First-principles data

H$_{2}$SiCO (Cmc2$_{1}$), gap: G0W0, wavelength: 193, thickness: 500 / G₀W₀@r²SCAN / theoretical E$_{g}$ (G0W0, target gap for shifting the spectrum): 7.57 eV
K$_{4}$TiSiAs$_{4}$ (I222) / the study of doping limits (r²SCAN+rVV10, against HSE06's band edges) / p-type doping limit above the VBM: -0.83 eV / E$_{C}$ − E$_{F}$ at the n-type doping limit: -0.28 eV
LiGaSi2N4 (I-4) / HSE / theoretical lowest direct bandgap: 4.87 eV / theoretical band gap with SOC: 4.57 eV / mass per unit volume: 4.00 g/cm^3 / energy relative to the most stable decomposition products: 25 meV per atom
CoZr$_{2}$N$_{2}$Se$_{2}$ (R$\bar{3}$m) / r²SCAN / theoretical lowest direct bandgap: 0.57 eV
GaZr3N2 (P63/mmc), (10-12) surface / r²SCAN / surface formation energy: 1.7 J m⁻²
calcite-type gallium orthoborate (R$\bar{3}$c), point defect V$_{\mathrm{O}}$ / the study of a defect (r²SCAN, against HSE06's band edges) / mid-gap defect formation energy in the most favourable chemical-potential limit: 2.37 eV
BaPa2O6 (P-31m) / r²SCAN (remark: without LO-TO splitting) / maximum zone-center phonon frequency (no LO-TO splitting): 667 cm^-1
B1 magnesium selenide / the RPA on two polymorphs (on r²SCAN's orbitals) / E$_{RPA}$ − E$_{RPA}$(other polymorph): -7 meV per atom